We ran PET-MAD-S 1.6 (machine-learned potential) on In2PAs (P4/mmm) and found that its lowest optical-branch frequency at the BZ center (negative for an imaginary mode) is 49.19 cm⁻¹.

We ran HISS on Zr₂CoRuSi₂ (C2/m, #12) and found that its elastic Debye temperature θ_D is 545.4 K.

When Pb3MgS4 (P4/mmm) (+1% biaxial strain in the (001) plane) is calculated with SCAN, the reciprocal of the direction-averaged inverse hole effective mass is 0.150 m_e, the energy relative to the unstrained structure is 2.082 meV per atom and the mean biaxial stress (tension positive) is 1.329 GPa.

We ran SCAN on HfPd (P4/nmm, #129) and found that its density of states within about 0.2 eV of the Fermi energy is 0.826 states/eV per atom and its average Fermi velocity is 2.792 10⁵ m/s.

We ran AM05 on MgLa₂Zn₃ (P4/mmm, #123) (+3% shear strain between [110] and [001]) and found that its density of states within about 0.2 eV of the Fermi energy is 0.823 states/eV per atom.

We ran PBEsol+DMFT on Mn₃P (Cmcm, #63) (-1.6% uniaxial strain along [010]) and found that its max. long-lived d moment (PM state) is 1.738 μB, its highest instantaneous on-site magnetic moment of the d electrons is 2.544 μB and its mass enhancement m*/m is 3.602.

We ran PBEsol on CoNiSe₃ (R3̄, #148) and found that its lowest optical-branch frequency at the BZ center (negative for an imaginary mode) is 101.2 cm⁻¹.

When YAP (yttrium orthoaluminate) (+1% biaxial strain in the (001) plane) is calculated with HSE06, the computed bandgap is 7.51 eV.

We ran HSE06 on KLuO₂ (P6₃/mmc, #194) (at 10 GPa) and found that its volume is 14.1 Å³/atom.

We ran r2SCAN+D3(BJ) on C₁₈H₈B₂N₄O₄ (P1̄, #2) (at 2 GPa) and found that its longest H bond length in the first coordination shell is 1.081 Å and its volume strain ε_V is -10.95 %.

When V₃Nb₃Ge₂Si (P6̄2m, #189) (at 10 GPa) is calculated with OFR2, the computed bandgap is 0.00 eV.

When Ti₂TaC (P6₃/mmc, #194) (at 10 GPa) is calculated with PBEsol+DMFT, the max. long-lived d moment (PM state) is 0.102 μB, the highest instantaneous on-site magnetic moment of the d electrons is 1.548 μB and the mass enhancement m*/m is 1.069.

When Co4Rh (I4/m) (at 4 GPa) is calculated with PBEsol, the lattice constant a is 5.585 Å, the lattice parameter c is 3.527 Å, the calculated density is 10.22 g/cm3, the mean nearest-neighbor separation is 2.441 Å, the minimum distance from Rh to its nearest neighbors is 2.502 Å and the longest Rh bond length in the first coordination shell is 2.512 Å.

When CdI2-type zirconium diselenide (at 0.5 GPa) is calculated with r2SCAN+D3(BJ), the bulk modulus B is 38 GPa.

When La₃Rh₄Ge₄ (Immm, #71) (-3% biaxial strain in the (001) plane) is calculated with PBEsol, the volume is 19.4 Å³/atom.

We ran r2SCAN+D3(BJ) on ZnBi₂Se₄ (R3m, #160) (remark: doubtful) and found that its electron effective mass is 0.80 m_e.